Computed values

MS2 gives rhombohedral ScAlO₃ (scandium aluminate) [R3c, no. 161] a hole mass (harmonic mean over directions) of 1.084 m_e. PBE gives rhombohedral GaScO₃ [R3c, no. 161] (in the unit cell of GaAlO₃) (remark: doubtful) a hole mass (harmonic mean over directions) of 1.985 m_e. r2SCAN gives monoclinic Ga₂Al₂SnO₈ [C2/m, no. 12] (remark: doubtful) a hole mass (harmonic mean over directions) of 3.405 m_e. PBEsol predicts that cubic BaTiO3 [Pm-3m] (at 3 GPa) (remark: doubtful) has a hole mass (harmonic mean over directions) of 1.088 m_e. r2SCAN predicts that trigonal W₂Se₃Te [P3m1, no. 156] (under biaxial strain of +1% in the (0001) plane) has a hole mass (harmonic mean over directions) of 0.897 m_e. rev-vdW-DF2 gives monoclinic Sn₄SSe₃ [Pm, no. 6] a hole mass (harmonic mean over directions) of 0.305 m_e. When unstrained CuI (F-43m) is measured, the hole mass is 1.4 m_e (from emission band temperature shift, exciton-electron collision emission). GLLB-SC gives trigonal CuI (copper(I) iodide) [P3m1, no. 156] ((0001)-plane biaxial strain: +2%, cell clamped out of plane) a hole mass (harmonic mean over directions) of 0.622 m_e. LDA gives monoclinic Hf₃ZrO₈ [C2/m, no. 12] (under biaxial strain of -3% in the (001) plane) (remark: doubtful) a hole mass (harmonic mean over directions) of 3.466 m_e. LDA predicts that trigonal WMoSe₃Te [P3m1, no. 156] (uniaxial strain ∥ [112̄0]: -0.75%) has a hole mass (harmonic mean over directions) of 1.178 m_e. PBE gives CaMnTe2 [C2/m] a hole mass (harmonic mean over directions) of 0.391 m_e and a largest spin moment on one atom of 4.258 μB. PBEsol gives trigonal AlInGa₂O₆ [P3̄m1, no. 164] (under biaxial strain of +0.75% in the (101̄0) plane) (remark: doubtful) a hole mass (harmonic mean over directions) of 1.509 m_e. PBE predicts that rhombohedral Sc₅Ga₂N₇ [R3̄m, no. 166] has a hole mass (harmonic mean over directions) of 0.649 m_e.